DFT results

V_O with added S near the a-HfO$_2$/a-SiO$_2$ interface, 1.2 Å into the a-HfO$_2$ from interface 1
functional: HSE06 hybrid DFT
remark: one site in one model; the defect moves or rebonds away from this site; includes a wider rearrangement of the stack; this method missed its lab check
E$_t$ − E$_v$ (+4/0), a-HfO$_2$: 2.10 eV

interstitial O near the a-HfO$_2$/a-Al$_2$O$_3$ interface, d = 3.2 Å from interface 2 (a-HfO$_2$ side), Al_1Hf_1O_1 neighbour shell at q = +2, Al_1Hf_2 at q = -2
functional: TASK
remark: one site in one model; a metastable level in HSE06; the glass itself may hold the carrier; its depth differs with its charge; the same calculation in HSE06 missed its lab check
E$_t$ − E$_v$ (-1/-2), a-HfO$_2$: 0.61 eV